Calculated properties

| Formula | System | Method | Remark | Thermochemical threshold at 0 K [eV] |
|---|---|---|---|---|
| gas-phase electron-impact dissociative ionization e + InH3(C2H4) → InH2(C2H4)⁺ + H + 2e | - | B2GP-PLYP-D3(BJ)//ωB97X-D3(BJ) | not checked against measurements | 8.98 |
| the gas-phase dissociative ionization e⁻ + SnMe3Br → SnMe2Br⁺ + CH3 + 2 e⁻ | - | PBE0-D3(BJ)//ωB97X-D3(BJ) | not checked against measurements | 9.72 |
| dissociative electron attachment to gas-phase TiF2(OH) producing TiF2⁻ and OH | - | PBE0-D3(BJ)//ωB97X-D3(BJ) | not checked against measurements | 4.21 |
| ionizing electron–H2SO4 collision in the gas phase that yields the SO2(OH) cation, a neutral OH fragment and 2 free electrons | parent molecule: sulfuric acid | CCSD(T)//ωB97X-D3(BJ) | not checked against measurements | 13.40 |
| gas-phase ion-pair dissociation e⁻ + MgClBr → MgBr⁺ + Cl⁻ + e⁻ | - | r²SCAN-D4//ωB97X-D3(BJ) | not checked against measurements | 8.78 |
| the gas-phase dissociative electron attachment e⁻ + nPrNH2 → nPr + NH2⁻ | parent molecule: propylamine | ωB97M-V//ωB97X-D3(BJ) | not checked against measurements | 2.94 |
| gas-phase ion-pair dissociation e⁻ + MnBr3 → MnBr2⁺ + Br⁻ + e⁻ | - | r²SCAN-D4//ωB97X-D3(BJ) | not checked against measurements | 8.47 |
| ionizing electron–Ga(OAc)2 collision in the gas phase that yields the Ga(OAc) cation, a neutral OAc fragment and 2 free electrons | - | r²SCAN-D4//ωB97X-D3(BJ) | not checked against measurements | 11.02 |
| gas-phase dissociative ionization e⁻ + MgCp(SH) → MgCp⁺ + SH + 2 e⁻ | - | r²SCAN-D4//ωB97X-D3(BJ) | not checked against measurements | 10.16 |
| the gas-phase dissociative ionization e⁻ + IrCp(cod) → Ir(cod) + Cp⁺ + 2 e⁻ | cod: 1,5-cyclooctadiene | PBE0-D3(BJ)//ωB97X-D3(BJ) | not checked against measurements | 13.17 |
| gas-phase ion-pair formation e⁻ + Ni(C2Me2)(CO)2 → Ni(C2Me2)(CO)⁻ + CO⁺ + e⁻ | C2Me2: 2-butyne | r²SCAN-D4//ωB97X-D3(BJ) | not checked against measurements; the double hybrid and the other functionals disagree | 15.05 |
| dissociative (e,2e) reaction of gas-phase Si(CF3)Cl leading to atomic Cl and rearranged Si(CF3)⁺ | - | B2GP-PLYP-D3(BJ)//ωB97X-D3(BJ) | not checked against measurements | 10.96 |
| dissociative (e,2e) ionization of gas-phase SiCl2(OH)2 to OH⁺ and neutral SiCl2(OH) | - | B2GP-PLYP-D3(BJ)//ωB97X-D3(BJ) | not checked against measurements | 18.53 |
| gas-phase dissociative ionization e⁻ + Nb(NtBu)F → Nb(NtBu)⁺ + F + 2 e⁻ | - | PBE0-D3(BJ)//ωB97X-D3(BJ) | not checked against measurements | 12.28 |
| the gas-phase dissociative ionization e⁻ + Hf(SiH3)Cl3 → Hf(SiH3)Cl2 + Cl⁺ + 2 e⁻ | - | PBE0-D3(BJ)//ωB97X-D3(BJ) | not checked against measurements | 18.37 |
| the gas-phase dissociative electron attachment e⁻ + InCl(OH) → In(OH) + Cl⁻ | - | ωB97M-V//ωB97X-D3(BJ) | not checked against measurements | -1.58 |
| gas-phase EI fragmentation pathway BCl(AsH3) + e⁻ → B(AsH3) + Cl⁺ + 2e⁻ | - | PBE0-D3(BJ)//ωB97X-D3(BJ) | not checked against measurements; the neutral has a lower form | 17.84 |
| gas-phase dissociative ionization e⁻ + cod → C8H11 (SMILES [CH]1/C=C\CC/C=C\C1) + H⁺ + 2 e⁻ | parent molecule: 1,5-cyclooctadiene | r²SCAN-D4//ωB97X-D3(BJ) | - | 16.91 |
| gas-phase dissociative electron attachment e⁻ + HfF(NMe2)3 → Hf(NMe2)3 + F⁻ | - | r²SCAN-D4//ωB97X-D3(BJ) | not checked against measurements | 3.76 |
| dissociative attachment of a free electron to CoOCl (gas phase, products CoCl⁻ and O) | - | B2GP-PLYP-D3(BJ)//ωB97X-D3(BJ) | not checked against measurements | 3.12 |
| the gas-phase dissociative ionization e⁻ + MoCl(OEt) → Mo(OEt)⁺ + Cl + 2 e⁻ | - | PBE0-D3(BJ)//ωB97X-D3(BJ) | not checked against measurements | 11.35 |
| gas-phase ion-pair formation e⁻ + MoMeF → MoMe⁺ + F⁻ + e⁻ | - | ωB97M-V//ωB97X-D3(BJ) | not checked against measurements | 9.05 |
| gas-phase dissociative ionization e⁻ + BH2(NEtMe) → BH2 + NEtMe⁺ (rearranged) + 2 e⁻ | - | ωB97M-V//ωB97X-D3(BJ) | not checked against measurements | 10.84 |
| gas-phase electron-impact dissociative ionization e + TaH2Cl2 → TaHCl2⁺ + H + 2e | - | B2GP-PLYP-D3(BJ)//ωB97X-D3(BJ) | not checked against measurements | 10.69 |
| dissociative electron capture by Fe(OH) to form Fe + OH⁻ in the gas phase | - | B2GP-PLYP-D3(BJ)//ωB97X-D3(BJ) | not checked against measurements; a ground state's spin is unsure | 1.59 |
| dissociative electron capture by Cu(PF3) to form Cu + PF3⁻ in the gas phase | - | PBE0-D3(BJ)//ωB97X-D3(BJ) | not checked against measurements | 0.54 |
| the gas-phase ion-pair formation e⁻ + Si(CH2SiMe3)(OMe)3 → Si(OMe)3⁻ + CH2SiMe3⁺ (rearranged) + e⁻ | - | B2GP-PLYP-D3(BJ)//ωB97X-D3(BJ) | not checked against measurements | 9.32 |
| gas-phase dissociative ionization e⁻ + BMe2(NMe2) → BMe(NMe2)⁺ + CH3 + 2 e⁻ | - | CCSD(T)//ωB97X-D3(BJ) | not checked against measurements | 10.02 |
| gas-phase ion-pair dissociation e⁻ + RhBr3 → RhBr2⁺ + Br⁻ + e⁻ | - | B2GP-PLYP-D3(BJ)//ωB97X-D3(BJ) | not checked against measurements; a ground state's spin is unsure; spin-contaminated | 8.41 |
| gas-phase dissociative electron attachment e⁻ + Fe(dmbd)(CO)2 → Fe(CO)2⁻ + dmbd | dmbd: 2,3-dimethylbutadiene | r²SCAN-D4//ωB97X-D3(BJ) | not checked against measurements; a ground state's spin is unsure | 1.45 |
| the gas-phase dissociative electron attachment e⁻ + GeHCl2 → GeHCl⁻ + Cl | - | B2GP-PLYP-D3(BJ)//ωB97X-D3(BJ) | not checked against measurements | 1.32 |
| the gas-phase ion-pair formation e⁻ + AlH3 → AlH2⁺ + H⁻ + e⁻ | - | PBE0-D3(BJ)//ωB97X-D3(BJ) | not checked against measurements | 10.01 |